First-principles data

We ran r2SCAN on CsLiSnO3 [P21/m] and found that its minimum Li–O interatomic distance is 1.90 Å, its minimum Sn–O interatomic distance is 2.00 Å and its minimum Cs–O interatomic distance is 3.10 Å.
We ran r2SCAN+U+rVV10 on CuCoBrCl3 [P1] and found that its minimum Cu–Cl interatomic distance is 2.24 Å, its minimum Co–Cl interatomic distance is 2.28 Å and its minimum Cu–Br interatomic distance is 2.39 Å.
When Mg6ZnCrO8 [P4/mmm] is calculated with r2SCAN+U, the minimum Cr–O interatomic distance is 2.10 Å, the minimum Mg–O interatomic distance is 2.10 Å and the minimum Zn–O interatomic distance is 2.11 Å.
When Rb2Co(SeO4)2·6H2O Tutton's salt is calculated with r2SCAN+U, the minimum H–O interatomic distance is 0.98 Å, the minimum Se–O interatomic distance is 1.64 Å, the minimum Co–O interatomic distance is 2.05 Å and the minimum Rb–O interatomic distance is 2.88 Å.
We ran r2SCAN+rVV10 on Ba2Po3 [P-1] and found that its closest Po–Po contact distance is 3.23 Å and its minimum Ba–Po interatomic distance is 3.55 Å.
When KCuUTe3 [Cmcm] is calculated with r2SCAN+rVV10, the minimum Cu–Te interatomic distance is 2.61 Å, the minimum U–Te interatomic distance is 3.04 Å and the minimum K–Te interatomic distance is 3.50 Å.
We ran r2SCAN+U on NiTa2Te2O10 [P-1] and found that its minimum Ta–O interatomic distance is 1.83 Å, its minimum Te–O interatomic distance is 1.91 Å and its minimum Ni–O interatomic distance is 2.03 Å.
When Cs3Pb2Cl4F3 [Imm2] is calculated with r2SCAN+rVV10, the minimum Pb–F interatomic distance is 2.39 Å, the minimum Pb–Cl interatomic distance is 2.84 Å, the minimum Cs–F interatomic distance is 3.03 Å and the minimum Cs–Cl interatomic distance is 3.41 Å.
We ran r2SCAN on K3ScGe2O7 [P63/mmc] and found that its minimum Ge–O interatomic distance is 1.74 Å, its minimum Sc–O interatomic distance is 2.11 Å and its minimum K–O interatomic distance is 2.84 Å.
We ran r2SCAN on Ni8Pt [I4/mmm] and found that its closest Ni–Ni contact distance is 2.43 Å and its minimum Ni–Pt interatomic distance is 2.54 Å.
We ran r2SCAN+U on Na3PuO4(OH)2 [Fdd2] and found that its minimum O–H interatomic distance is 0.97 Å, its minimum Pu–O interatomic distance is 1.89 Å and its minimum Na–O interatomic distance is 2.26 Å.
When Tl3Pb2PuTe6 [C2/m] is calculated with r2SCAN+rVV10, the minimum Pu–Te interatomic distance is 3.05 Å, the minimum Pb–Te interatomic distance is 3.22 Å and the minimum Tl–Te interatomic distance is 3.30 Å.
When Sr2Ag4ZnIn3 [P-4m2] is calculated with r2SCAN, the minimum Ag–In interatomic distance is 2.73 Å, the minimum Ag–Zn interatomic distance is 2.73 Å and the minimum Sr–In interatomic distance is 3.56 Å.
When BaCuSi3 [I4mm] is calculated with r2SCAN, the minimum Cu–Si interatomic distance is 2.44 Å, the closest Si–Si contact distance is 2.55 Å and the minimum Ba–Si interatomic distance is 3.32 Å.
When TmMnGe [Pnma] is calculated with r2SCAN, the minimum Mn–Ge interatomic distance is 2.61 Å and the minimum Tm–Ge interatomic distance is 2.93 Å.
When NiZrBr6 [P-31m] is calculated with r2SCAN+U+rVV10, the minimum Ni–Br interatomic distance is 2.57 Å and the minimum Zr–Br interatomic distance is 2.63 Å.
We ran r2SCAN+U on Li3CuFe3O8 [R-3m] and found that its minimum Cu–O interatomic distance is 1.94 Å, its minimum Fe–O interatomic distance is 2.03 Å and its minimum Li–O interatomic distance is 2.14 Å.
We ran r2SCAN on Eu2AgGa7 [P-4m2] and found that its closest Ga–Ga contact distance is 2.48 Å, its minimum Ag–Ga interatomic distance is 2.61 Å and its minimum Eu–Ga interatomic distance is 3.29 Å.
When RbMnPaN3 [P21/m] is calculated with r2SCAN, the minimum Mn–N interatomic distance is 1.91 Å, the minimum Pa–N interatomic distance is 2.25 Å and the minimum Rb–N interatomic distance is 3.08 Å.
We ran r2SCAN+rVV10 on La2ZnSnBi3 [P-4m2] and found that its minimum Zn–Bi interatomic distance is 2.76 Å, its minimum Sn–Bi interatomic distance is 3.22 Å and its minimum La–Bi interatomic distance is 3.33 Å.
We ran r2SCAN+rVV10 on Gd6NiCl10 [P-1] and found that its minimum Gd–Ni interatomic distance is 2.61 Å and its minimum Gd–Cl interatomic distance is 2.69 Å.
We ran r2SCAN on Ni5Pt6In [P2/m] and found that its minimum Ni–Pt interatomic distance is 2.59 Å and its minimum Pt–In interatomic distance is 2.70 Å.
When BaAu2GeSeS3 [P1] is calculated with r2SCAN+rVV10, the minimum Ge–S interatomic distance is 2.24 Å, the minimum Au–S interatomic distance is 2.32 Å, the minimum Ge–Se interatomic distance is 2.37 Å and the minimum Ba–S interatomic distance is 3.25 Å.
We ran r2SCAN+rVV10 on TiPtBi [R-3m] and found that its minimum Ti–Pt interatomic distance is 2.45 Å and its minimum Pt–Bi interatomic distance is 2.85 Å.
When CsRbNiI4 [P21/m] is calculated with r2SCAN+U+rVV10, the minimum Ni–I interatomic distance is 2.58 Å, the minimum Rb–I interatomic distance is 3.68 Å and the minimum Cs–I interatomic distance is 3.86 Å.
We ran r2SCAN on CeP2 [P21/c] and found that its closest P–P contact distance is 2.22 Å and its minimum Ce–P interatomic distance is 2.91 Å.
When Fe4Ni2GeSi [P-4m2] is calculated with r2SCAN, the closest Fe–Fe contact distance is 2.44 Å, the minimum Fe–Ni interatomic distance is 2.44 Å, the minimum Ni–Si interatomic distance is 2.44 Å and the minimum Fe–Ge interatomic distance is 2.47 Å.
When KY(SO4)2 [R-3] is calculated with r2SCAN, the minimum S–O interatomic distance is 1.44 Å, the minimum Y–O interatomic distance is 2.26 Å and the minimum K–O interatomic distance is 2.99 Å.
When VMo2B4 [Immm] is calculated with r2SCAN, the closest B–B contact distance is 1.72 Å, the minimum Mo–B interatomic distance is 2.28 Å and the minimum V–B interatomic distance is 2.33 Å.
When Zr5GaSn2 [I4/mcm] is calculated with r2SCAN, the closest Ga–Ga contact distance is 2.76 Å, the closest Zr–Zr contact distance is 2.76 Å, the minimum Zr–Ga interatomic distance is 2.89 Å and the minimum Zr–Sn interatomic distance is 2.94 Å.
We ran r2SCAN+rVV10 on C9H15NO8 [P21] and found that its minimum H–O interatomic distance is 0.97 Å, its minimum H–N interatomic distance is 1.02 Å, its minimum C–H interatomic distance is 1.08 Å and its minimum C–O interatomic distance is 1.23 Å.
When CaB8O11(OH)4 [P21] is calculated with r2SCAN, the minimum H–O interatomic distance is 0.98 Å, the minimum B–O interatomic distance is 1.36 Å and the minimum Ca–O interatomic distance is 2.48 Å.